- HfTiNi4 (F-43m): PET-OMat-S (machine-learned potential) shear modulus (Hill average) 73.02 GPa, Young's modulus (Hill average) 193.0 GPa, elastic constant C11 259.5 GPa, elastic constant C12 140.9 GPa, elastic constant C44 83.89 GPa, Poisson's ratio (Hill average) 0.322
- rhombohedral Al3PO7 (#160): PET-OMat-S (machine-learned potential) shear modulus (Hill average) 86.39 GPa, Young's modulus (Hill average) 221.7 GPa, elastic constant C11 282.8 GPa, elastic constant C12 109.2 GPa, elastic constant C13 109.5 GPa, elastic constant C33 314.0 GPa
- trigonal Al2B6N5P3 (#156): DFT-PBEsol shear modulus (Hill average) 137.2 GPa, Young's modulus (Hill average) 338.0 GPa, elastic constant C11 382.2 GPa, elastic constant C12 129.7 GPa, elastic constant C13 74.61 GPa, elastic constant C33 583.2 GPa
- Sr3Ag2Mg2P4 (P-3m1): DFT-PBEsol shear modulus (Hill average) 41.16 GPa, Young's modulus (Hill average) 100.9 GPa, elastic constant C11 132.7 GPa, elastic constant C12 44.94 GPa, elastic constant C13 30.42 GPa
- trigonal BaIrPdO6 (#149): MACE-MPA-0 (machine-learned potential) shear modulus (Hill average) 27.42 GPa, Young's modulus (Hill average) 74.26 GPa, elastic constant C11 142.7 GPa, elastic constant C12 80.91 GPa, elastic constant C13 55.92 GPa, elastic constant C33 107.9 GPa
- tetragonal NiSiP2 (#115): PET-OMat-S (machine-learned potential) shear modulus (Hill average) 30.38 GPa, Young's modulus (Hill average) 83.15 GPa, elastic constant C11 147.8 GPa, elastic constant C12 57.60 GPa, elastic constant C13 99.20 GPa, elastic constant C33 168.7 GPa
- orthorhombic TiZrTa2N4 (#25): MACE-MPA-0 (machine-learned potential) shear modulus (Hill average) 161.2 GPa, Young's modulus (Hill average) 406.8 GPa, Poisson's ratio (Hill average) 0.262, longitudinal speed of sound in a polycrystal 6.804 km/s, transverse speed of sound in a polycrystal 3.865 km/s, elastic Debye temperature 580.2 K
- rhombohedral Pt6Te3Se (#146): MACE-MPA-0 (machine-learned potential) shear modulus (Hill average) 22.41 GPa, Young's modulus (Hill average) 62.28 GPa, elastic constant C11 127.9 GPa, elastic constant C12 75.77 GPa, elastic constant C13 63.23 GPa, elastic constant C33 197.0 GPa
- Al5P4As (R3m): PET-OMat-S (machine-learned potential) shear modulus (Hill average) 45.43 GPa, Young's modulus (Hill average) 114.4 GPa, elastic constant C11 147.7 GPa, elastic constant C12 49.31 GPa, elastic constant C13 39.82 GPa, elastic constant C33 157.8 GPa
- tetragonal RuAl2 (#139): DFT-PBEsol shear modulus (Hill average) 128.8 GPa, Young's modulus (Hill average) 311.6 GPa, elastic constant C11 308.5 GPa, elastic constant C12 120.3 GPa, elastic constant C13 117.0 GPa, elastic constant C33 286.9 GPa
- tetragonal GaB4P4Sb (#82): PET-OMAD-S (machine-learned potential) shear modulus (Hill average) 95.55 GPa, Young's modulus (Hill average) 230.5 GPa, elastic constant C11 243.3 GPa, elastic constant C12 64.12 GPa, elastic constant C13 83.32 GPa, elastic constant C33 228.3 GPa
- tetragonal Ba2Pd (#139): MACE-MPA-0 (machine-learned potential) shear modulus (Hill average) 7.97 GPa, Young's modulus (Hill average) 20.55 GPa, elastic constant C11 45.96 GPa, elastic constant C12 6.48 GPa, elastic constant C13 5.89 GPa, elastic constant C33 24.16 GPa
- trigonal Mg2CdZn3S6 (#156): MACE-MPA-0+D3(BJ) (machine-learned potential) shear modulus (Hill average) 20.09 GPa, Young's modulus (Hill average) 54.69 GPa, elastic constant C11 97.00 GPa, elastic constant C12 54.57 GPa, elastic constant C13 44.51 GPa, elastic constant C33 111.1 GPa
- zinc-blende cadmium sulphide: PET-MAD-S 1.6 (machine-learned potential) shear modulus (Hill average) 14.34 GPa, Young's modulus (Hill average) 39.87 GPa, elastic constant C11 69.96 GPa, elastic constant C12 55.57 GPa, elastic constant C44 22.69 GPa, Poisson's ratio (Hill average) 0.390 [expt.: CdS (P63mc): Young's modulus 42 GPa; CdS (hexagonal, P63mc): shear modulus 15 GPa (293 K, polycrystal average from single-crystal data), Poisson's ratio 0.38 (293 K, polycrystal average from single-crystal data)]
- hexagonal Mn5Ni (#189): MACE-MPA-0 (machine-learned potential) shear modulus (Hill average) 66.26 GPa, Young's modulus (Hill average) 169.4 GPa, elastic constant C11 248.3 GPa, elastic constant C12 110.0 GPa, elastic constant C13 35.87 GPa, elastic constant C33 286.4 GPa
- hexagonal Sc4C2SbP (#187): PET-OMat-S (machine-learned potential) shear modulus (Hill average) 52.12 GPa, Young's modulus (Hill average) 133.4 GPa, elastic constant C11 168.7 GPa, elastic constant C12 81.76 GPa, elastic constant C13 48.94 GPa, elastic constant C33 212.1 GPa
- monoclinic CaPN (#11): PET-OMAD-S (machine-learned potential) shear modulus (Hill average) 43.39 GPa, Young's modulus (Hill average) 108.8 GPa, Poisson's ratio (Hill average) 0.253, longitudinal speed of sound in a polycrystal 6.741 km/s, transverse speed of sound in a polycrystal 3.874 km/s, elastic Debye temperature 505.4 K
- K3TlBr4 (Pm-3m): PET-OMAD-S (machine-learned potential) shear modulus (Hill average) 7.76 GPa, Young's modulus (Hill average) 20.18 GPa, highest zone-centre vibration of the computed cell 116.9 cm⁻¹, energy of mixing from KBr and TlBr in the Fm-3m structure -2.993 meV/atom, Poisson's ratio (Hill average) 0.300, longitudinal speed of sound in a polycrystal 2.677 km/s
- orthorhombic Ca3MgAg5La3 (#44): PET-OMAD-S (machine-learned potential) shear modulus (Hill average) 17.87 GPa, Young's modulus (Hill average) 47.27 GPa, highest zone-centre vibration of the computed cell 207.5 cm⁻¹, energy of mixing from CaMg2La and CaAg2La in the Fm-3m structure 4.519 meV/atom, Poisson's ratio (Hill average) 0.322, longitudinal speed of sound in a polycrystal 3.436 km/s
- BeCu2Br2Cl2 (Fmm2): GFN1-xTB (tight binding) shear modulus (Hill average) 10.17 GPa, Young's modulus (Hill average) 27.31 GPa, highest zone-centre vibration of the computed cell 535.8 cm⁻¹, energy of mixing from BeCu2Cl4 and BeCu2Br4 in the I-42m structure -7.992 meV/atom, Poisson's ratio (Hill average) 0.343, longitudinal speed of sound in a polycrystal 3.372 km/s
- orthorhombic Al4PAs3 (#25): DFT-PBEsol shear modulus (Hill average) 41.04 GPa, Young's modulus (Hill average) 104.3 GPa, Poisson's ratio (Hill average) 0.271, Vickers hardness (empirical estimate) 6.197 GPa, longitudinal speed of sound in a polycrystal 6.196 km/s
- Li2MgHgSb2 (P-4m2): PET-OMAD-S (machine-learned potential) shear modulus (Hill average) 19.78 GPa, Young's modulus (Hill average) 50.55 GPa, elastic constant C11 68.16 GPa, elastic constant C12 19.03 GPa, elastic constant C13 27.37 GPa, elastic constant C33 57.60 GPa
- orthorhombic ZrHf2C2 (#71): PET-MAD-S 1.6 (machine-learned potential) shear modulus (Hill average) 118.1 GPa, Young's modulus (Hill average) 277.7 GPa, Poisson's ratio (Hill average) 0.176, longitudinal speed of sound in a polycrystal 5.391 km/s, transverse speed of sound in a polycrystal 3.381 km/s, elastic Debye temperature 447.7 K
- trigonal BaLaNi2P2 (#164): SevenNet-l3i5 (machine-learned potential) shear modulus (Hill average) 35.23 GPa, Young's modulus (Hill average) 94.11 GPa, elastic constant C11 155.3 GPa, elastic constant C12 85.58 GPa, elastic constant C13 66.67 GPa, elastic constant C33 122.5 GPa
- monoclinic TlK2InCl4 (#10): PET-OMAD-S (machine-learned potential) shear modulus (Hill average) 8.00 GPa, Young's modulus (Hill average) 21.25 GPa, Poisson's ratio (Hill average) 0.329, longitudinal speed of sound in a polycrystal 2.948 km/s, transverse speed of sound in a polycrystal 1.488 km/s, elastic Debye temperature 158.1 K
- monoclinic Cd4Hg2Se2Te3S (#5): SevenNet-0+D3(BJ) (machine-learned potential) shear modulus (Hill average) 8.24 GPa, Young's modulus (Hill average) 23.26 GPa, highest zone-centre vibration of the computed cell 243.1 cm⁻¹, energy of mixing from Cd2HgSeTe2 and Cd2HgSeS2 in the Imm2 structure 11.72 meV/atom, Poisson's ratio (Hill average) 0.412, longitudinal speed of sound in a polycrystal 2.948 km/s
- Mg4ScAg (P4/mmm): PET-MAD-S 1.6 (machine-learned potential) shear modulus (Hill average) 24.14 GPa, Young's modulus (Hill average) 62.09 GPa, elastic constant C11 74.21 GPa, elastic constant C12 32.23 GPa, elastic constant C13 44.42 GPa, elastic constant C33 49.76 GPa
- cubic Cs2SrZnBr6 (#225): MACE-MPA-0 (machine-learned potential) shear modulus (Hill average) 9.00 GPa, Young's modulus (Hill average) 23.67 GPa, elastic constant C11 33.28 GPa, elastic constant C12 15.49 GPa, elastic constant C44 9.06 GPa, Poisson's ratio (Hill average) 0.316
- tetragonal LaRhSi (#129): SevenNet-0 (machine-learned potential) shear modulus (Hill average) 19.27 GPa, Young's modulus (Hill average) 52.25 GPa, elastic constant C11 109.0 GPa, elastic constant C12 67.82 GPa, elastic constant C13 45.05 GPa, elastic constant C33 57.62 GPa
- trigonal SrBi2O6 (#162): DFT-PBEsol shear modulus (Hill average) 35.83 GPa, Young's modulus (Hill average) 93.48 GPa, elastic constant C11 170.4 GPa, elastic constant C12 90.22 GPa, elastic constant C13 47.93 GPa
- orthorhombic NbWV2Si4 (#25): PET-MAD-S 1.6 (machine-learned potential) (remark: doubtful: it relaxed to a cell whose proportions differ from the given one's by over 8%) shear modulus (Hill average) 49.05 GPa, Young's modulus (Hill average) 134.8 GPa, Poisson's ratio (Hill average) 0.374, longitudinal speed of sound in a polycrystal 5.794 km/s, transverse speed of sound in a polycrystal 2.600 km/s, elastic Debye temperature 361.9 K
- tetragonal Al2Se5 (#87): PET-MAD-S 1.6 (machine-learned potential) shear modulus (Hill average) 22.51 GPa, Young's modulus (Hill average) 52.00 GPa, elastic constant C11 54.53 GPa, elastic constant C12 -7.46 GPa, elastic constant C13 16.53 GPa, elastic constant C33 86.00 GPa